crystal & symmetry & case & method & remark & result \\
\hline
monoclinic hafnium(IV) oxide & - & Ta–La complex (Ta$_{\mathrm{Hf}}$–La$_{\mathrm{Hf}}$), most stable geometry for each charge state & r²SCAN & not checked against measurements & E(-/0) - E$_{VBM}$ 4.03 eV; ∂(ε(0/-1) − E$_{VBM}$)/∂P 15 meV/GPa; d[E$_{C}$ − ε(0/-1)]/dP -9 meV/GPa \\
first transition state in the aqueous cleavage of the Ge-Ge bond of Ge(OH)2F-GeH3 (a cluster model of germanium) by HF2⁻ & - & 3 further explicit waters, etchant at 1 mol/L, associative path; at this point: Ge-F forms & ωB97M-V/SMD//B3LYP-D4 & the vibrations don't confirm a saddle & bond order (Wiberg) of the Ge–Ge linkage to the departing fragment 0.91; partial charge on the central Ge from IAO population analysis 1.39 e; IAO partial charge of the leaving germanium atom 0.30 e; Wiberg bond order of the Ge–F bond being formed 0.10 \\
splitting of the silicon model compound Si(SiH$_{3}$)(OH)$_{2}$-SiH$_{3}$ at the Si-Si bond by the OH⁻ anion in water & - & 1 M etchant, 4 more waters treated explicitly, associative channel & DLPNO-CCSD(T)/CBS//B3LYP-D4 plus ωB97M-V/SMD solvation & this method missed its lab check & activation free energy at 25 °C (largest rise from the reactants or any earlier minimum) 60.7 kJ mol⁻¹; decadic logarithm of the Eyring–Polanyi rate per bond in s⁻¹ at 25 °C with etchant at 1 mol dm⁻³ 2.2 \\
reconstructed amorphous Al$_{2}$O$_{3}$ with OH, then OH replaced by F at 5.4 per nm² & - & recoil ejection of AlF from the surface, 12.31 eV recoil of AlF as a whole along the outward surface normal, 2 Al-O and 2 Al-F bonds to the surface, Al 1.39 Å below the highest atom, 1.11 nm² cell, 0 K, single trajectory, departing fragment = kicked atoms plus any ligands still attached, minus any atoms that broke away & r2SCAN molecular dynamics & a learned potential made the glass & rise of the leaving fragment at t = 7.52 fs 0.53 Å; rise of the leaving fragment at t = 15.11 fs 1.02 Å; rise of the leaving fragment at t = 24 fs 1.51 Å; rise of the leaving fragment at t = 35.63 fs 2.03 Å; rise of the leaving fragment at t = 51.49 fs 2.52 Å; rise of the leaving fragment at t = 73.99 fs 3.02 Å \\
a-InGaZnO (In:Ga:Zn = 1:2:1) & - & Zn atom (bonded to 4 O at 2.00 to 2.05 Å), pristine structure from quench run 7 & r2SCAN with semicore states & such values missed their lab check; a learned potential made the glass & ⁶⁷Zn NQCC (C_Q) 10.8 MHz \\
gas-phase reaction between Ga(CH$_{3}$)$_{3}$ and atomic Br yielding Ga(CH$_{2}$)(CH$_{3}$)$_{2}$ and HBr by abstraction & - & - & transition-state theory with Eckart tunneling on PW6B95-D3(BJ)//ωB97X-D3(BJ) & the pair may be trapped as a complex & log10 k$_{HPL}$ at 100 °C (k in cm³/molecule/s) -16.8; log10 k$_{HPL}$ at 200 °C (k in cm³/molecule/s) -15.5; log10 k$_{HPL}$ at 300 °C (k in cm³/molecule/s) -14.6; log10 k$_{HPL}$ at 400 °C (k in cm³/molecule/s) -13.9 \\
a-In-Ga-O (cation ratio In:Ga = 1:2) & - & O atom (bonded to 2 In and 1 Ga; 2.57 Å from the defect) at an O vacancy holding one H (charge +1; as H on metal; the missing O was bonded to 1 In and 3 Ga; nearest metals Ga at 1.9 Å, Ga at 1.9 Å, Ga at 2.2 Å, In at 2.3 Å and Ga at 3.4 Å) & r²SCAN & such values missed their lab check; a learned potential made the glass & C_Q (e²qQ/h) of ¹⁷O -4.05 MHz; quadrupole asymmetry parameter η 0.71 \\
Au (gold) & Fm$\bar{3}$m, #225 & substitutional Al (Au site) at the 1/2⟨110⟩ dislocation of 60° character, dislocation with b = 1/2⟨110⟩ lying along ⟨110⟩ in the (111) slip plane, defect–image distance 8.7 Å along the line & PBEsol & the same calculation in r2SCAN missed its lab check in other metals & defect–dislocation binding energy, positive for attraction 0.17 eV \\
a-In-Zn-O (cation ratio In:Zn = 1:5) & - & Zn atom (bonded to 4 O; 3.68 Å from the defect) at interstitial H (charge -1; as a hydroxyl; nearest metals Zn at 2.3 Å, Zn at 2.3 Å, Zn at 2.5 Å, Zn at 2.5 Å and In at 2.6 Å) & r²SCAN & such values missed their lab check; a learned potential made the glass; it may ionize in a larger cell; metals trap two of the electrons, and in HSE06 such forms are almost never as stable as charge +1 & ⁶⁷Zn NQCC (C_Q) 18.6 MHz; quadrupole asymmetry parameter η 0.46 \\
a-Ga-Zn-O (cation ratio Ga:Zn = 1:1) & - & O atom (neighbours Ga at 1.82 Å (which has 4 O), Ga at 1.93 Å (5 O), Zn at 2.01 Å (4 O); 1.91 Å from the defect) at an O vacancy (charge +2; the missing O was bonded to 2 Ga and 1 Zn; nearest metals Zn at 2.1 Å, Ga at 2.1 Å, Ga at 2.5 Å, Ga at 3.1 Å and Ga at 3.7 Å), 1 eV smearing, energy calibration from the experimental ZnO peak position & r2SCAN with a full core hole & not checked against measurements; a learned potential made the glass; includes a lasting rearrangement of the glass & σ$_{peak}$ (O K-edge absorption, 1st of 3 peaks) 1.19 Mb; X-ray absorption cross-section σ at the 2nd of 3 O K-edge peaks 0.45 Mb; O K-edge XANES peak cross-section (peak 3 of 3) 0.50 Mb \\
a-In-Ga-O (cation ratio In:Ga = 1:1) & - & O atom (of a hydroxyl; neighbours Ga at 1.94 Å (which has 6 O), In at 2.09 Å (4 O); H at 1.002 Å; 1.0 Å from the defect) at interstitial H (charge -1; as a hydroxyl; nearest metals Ga at 2.3 Å, In at 2.6 Å, In at 2.7 Å, Ga at 2.7 Å and Ga at 2.7 Å) & r2SCAN ΔSCF & a learned potential made the glass; metals trap two of the electrons, and in HSE06 such forms are almost never as stable as charge +1; includes a lasting rearrangement of the glass; without the cell's charged background, about 0.2 eV higher per unit of positive charge & O 1s chemical shift in binding energy, referenced to the average of all O sites in the defect-free film 0.34 eV \\
Rh(100) with adsorbed CHCCHCHO & - & - & RPBE//rev-vdW-DF2 & the same calculation in rev-vdW-DF2 missed its lab check & E$_{f}$ [CH$_{4}$(g)/H$_{2}$O(g)/H$_{2}$(g) reference] 5.43 eV \\
amorphous Ga-Zn oxide (Ga:Zn = 1:2) & - & O atom (bonded to 1 Ga and 3 Zn at 1.87 to 2.15 Å) (the higher in coupling of 2 such), defect-free, quenched sample 5 & r2SCAN with semicore states & such values missed their lab check; a learned potential made the glass & C_Q (e²qQ/h) of ¹⁷O 2.26 MHz \\
surface step RuCl4* + Al* → RuCl3* + AlCl* on the Al-terminated RuAl(100) surface carrying 14.9 preadsorbed Al per nm² & - & 1.07 nm² cell & r2SCAN+rVV10//rev-vdW-DF2 & the same calculation in rev-vdW-DF2 missed its lab check on clean surfaces' barriers; an adsorbed state may be short-lived; the layer is metastable; the barrier may be too low, as DFT didn't follow the whole path; only an estimate, as no saddle converged; further bonds break past the saddle & reaction barrier referenced to the separately adsorbed reactants 1.01 eV \\
W diffusion along the coincidence interface of Ru(0001) with bcc Ta(110) & - & heterointerface cell of 6:5 surface cells at 19.5°, Ta lattice strained to fit by 0.2% and -1.8% & RPBE & the same calculation in r2SCAN missed its lab check; an idealized interface; metastable, as the host can rebuild around the defect & ΔE(W_Ru–V_Ru) vs. the lowest-energy W configuration there 1.72 eV \\
4H-carborundum & P6$_{3}$mc, #186 & B–As complex (B$_{\mathrm{C}}$–As$_{\mathrm{Si}}$), 4H polytype, charge +1, spin 1/2, on the quasi-cubic site of C and the quasi-cubic site of Si, about C1 symmetry, nucleus: Si with 3 C at 1.87 to 1.91 Å and 1 B at 1.98 Å, 1.98 Å from the atom with the most spin & r2SCAN on HSE06 geometries & probably depends on the cell's size & spin-up minus spin-down electron count in the atom's Voronoi cell 0.041 electrons \\
α-cristobalite SiO2(101) with 4.9 single silanols per nm² & - & band of the O-H stretch of hydrogen-bonded OH bonded to Si (one mode per cell) at the reacting site after the step O-SiMe3* + MoO2Cl2 → O-MoO2Cl* + SiMe3Cl (earlier: SiMe3(NMe2) binds at O-H and loses NMe2 as HNMe2), 1.6 nm² cell & r2SCAN+rVV10 & not checked against measurements; the product may have lower forms & IR band intensity per simulation cell (electric field along the surface normal) 140 km/mol \\
bixbyite diindium trioxide & Ia$\bar{3}$, #206 & Sn–N complex (Sn$_{\mathrm{In}}$–N$_{\mathrm{O}}$), charge +1, spin 1/2, on the In site with 6 O at a mean 2.18 Å, about C1 symmetry, nucleus: In with 5 O at 2.16 to 2.23 Å and 1 N at 2.17 Å, 2.17 Å from the atom with the most spin & PBEsol on HSE06 geometries & the isotropic part lacks core polarization & isotropic hyperfine coupling constant a$_{iso}$ for ¹¹⁵In -166 MHz; anisotropic ¹¹⁵In hyperfine interaction constant b (A∥ = a + 2b) 0.32 MHz \\
AlN (aluminium nitride) & - & Li–C complex (Li$_{\mathrm{Al}}$–C$_{\mathrm{N}}$), charge 0, spin 1/2, about Cs symmetry, nucleus: N with 1 C at 1.55 Å and 3 Al at 1.87 to 2.04 Å, 1.55 Å from the atom with the most spin & DD-PBE0 on HSE06 geometries & this charge is never the stable one & a$_{iso}$(¹⁴N) 0.69 MHz; dipolar hyperfine coupling T of ¹⁴N (A∥ = A$_{iso}$ + 2T) 5.00 MHz; quadrupolar coupling constant C$_{Q}$ for nitrogen-14 3.75 MHz; spin-up minus spin-down electron count in the atom's Voronoi cell 0.087 electrons \\
short-circuited NiSi$_{2}$/o-ZrO$_{2}$/NiSi$_{2}$ heterostructure (polar Pca2_1 phase, Ni-terminated electrodes, all layers (001)-oriented) & - & t$_{FE}$ = 8 cation layers, NiSi$_{2}$ (fluorite type) strained to match the FE, single domain, abrupt electrode/FE interfaces, P = 0 for cubic fluorite & self-consistent HSE06 on r2SCAN+rVV10 geometries & the same calculation in HSE06 missed its lab check; the electrode is strained by up to 5.8%; sensitive to the k-mesh; a hybrid is unreliable in the metal & hole SBH at the interface on the head side of the polarization vector 2.24 eV \\
a-In-Ga-O (cation ratio In:Ga = 2:1) & - & O atom (bonded to 1 In and 2 Ga; 2.91 Å from the defect) at an O vacancy (charge 0; the missing O was bonded to 2 In and 2 Ga; nearest metals Ga at 1.6 Å, In at 2.1 Å, Ga at 2.2 Å, In at 2.4 Å and Ga at 3.4 Å) & HSE06 on r2SCAN geometries & such values missed their lab check; a learned potential made the glass; the structure isn't a minimum in HSE06 & C_Q (e²qQ/h) of ¹⁷O 6.50 MHz \\
Si(100)-(2×1) surface with every surface dimer terminated by one Cl per atom & - & etch step Cl(g) → Cl (on its neighbour Si), with none of the surface's bonds parted (the first reaction of Cl• near the C-Si back bond of (*Si)2(*SiCl)CCl; C in place of the reacting Si atom), periodic surface cell, 1.18 nm² in area & r2SCAN+rVV10 & a structure isn't fully relaxed; its electronic state is in doubt & d(Si–Cl) of the new bond in the product 2.16 Å \\
CH/CoAl(110) adsorption system (Al/Co-terminated, 3.3 Al(CH$_{3}$)/nm² preadsorbed) & - & slab area 0.91 × 10⁻¹⁴ cm² per cell & RPBE//rev-vdW-DF2 & the same calculation in rev-vdW-DF2 missed its lab check on clean surfaces & ΔE$_{form}$ (ref. CH$_{4}$(g) and H$_{2}$(g)) 1.27 eV; ΔE$_{ads}$ relative to the clean surface (positive = weaker adsorption) 0.03 eV \\
HF attack on cluster-modeled low-k organosilicate (Si(CH$_{3}$)(OH)$_{2}$-OSiH$_{3}$) in water with Si-O bond rupture & - & 6 additional explicit water molecules, 1 M etchant, associative pathway, not the lowest path found & ωB97M-V/SMD//B3LYP-D4 & this method missed its lab check & activation free energy at 25 °C (largest rise from the reactants or any earlier minimum) 62.3 kJ mol⁻¹ \\